silicon (Si), substitutional Ni dopant, N↑ − N↓ equivalent to 1 μB at q = -1 and 2 μB at q = -2 by DFT (r2SCAN) (remark: the spin is unsure; one charge would lose its carrier to a band; such values missed their lab check) -> emission bandwidth at 0 K for hole capture by a center of charge -2 0.10 eV
free-standing TiO$_{2}$ in the rutile structure (P42/mnm, (110) slab, thickness = 4 cation layers), 2×1 surface unit cell, area 38 Å², H$_{2}$O adsorbed on both sides, 5 on each by r2SCAN on r2SCAN+rVV10 geometries (remark: not checked against measurements; some molecules are loosely bound and turn easily; sensitive to the arrangement of H) -> abs. face-to-face vacuum-level offset 0.00 eV
the aqueous equilibrium [Pb(C2H3N3)(H2O)5]²⁺ ⇌ [Pb(C2H2N3)(H2O)4]⁺ + H2O + H⁺, ligand, in any protonation state: 1,2,4-triazole by r2SCAN-D4/SMD//B3LYP-D4 with 12 explicit outer waters (remark: the same calculation in ωB97M-V/SMD missed its lab check; the method's mean absolute error on like measurements is 2.6 log units) -> ionisation constant pKa at 25 °C 6.5
the gas-phase oxidative addition Ru(cymene) + SiH4 → RuH(cymene)(SiH3), cymene: p-cymene by ωB97X-V -> Hirshfeld stockholder charge of the first reactant's ruthenium atom 0.19 e
polar orthorhombic (Pca21) HfO2 with La on 3.12% of the cation sites and Ta on 3.12% of the cation sites, stress-free, one quasi-random Hf30LaTaO64 cell by r2SCAN+rVV10 -> average Bader charge per La atom 2.15 e, average Bader charge per Hf atom 2.73 e, average Bader charge per Ta atom 3.04 e, average Bader charge per O atom -1.36 e
gaseous WOCl4(OMe2)⁺, doublet, cation of: tetrachloro(dimethyl ether)oxotungsten by ωB97X-D3(BJ) -> Hirshfeld atomic charge of W 0.68 e, partial charge (Hirshfeld) of the lone O on central W -0.18 e, least positive Hirshfeld partial charge among the chlorine atoms 0.03 e, Hirshfeld charge of the most positive chlorine atom 0.09 e, Hirshfeld charge on the dimethyl ether ligand 0.25 e, Hirshfeld spin density on W 0.01
polar orthorhombic Hf$_{0.5}$Zr$_{0.5}$O$_{2}$ (space group 29) with cation-site Sc at 6.25% and compensating O vacancies on 1.56% of the O sublattice, -3% biaxially strained (111) film, disorder represented by a single Hf$_{15}$Zr$_{15}$Sc$_{2}$O$_{63}$ SQS, concerted polarization flip, polar and spacer layers exchanging roles by HSE06 on r2SCAN+rVV10 geometries -> theoretical band gap (at the transition state) 5.3 eV
amorphous Al2O3 between TaN(001) electrodes with 4.8 more O per nm², O atom (bonded to 2 Al at 1.74 to 1.79 Å and 1 Ta at 2.09 Å; 1.9 Å into the amorphous Al2O3 from the electrode's outer plane) in a stack by PBEsol ΔSCF on r2SCAN geometries (remark: atoms' shifts narrowly missed their lab check; one small model of the interface; the stack has a lower, rebuilt form; the oxide's binding energies are probably too high) -> oxygen 1s photoelectron binding energy E$_{b}$ below the Fermi level, calibrated to one experimental reference line 531.70 eV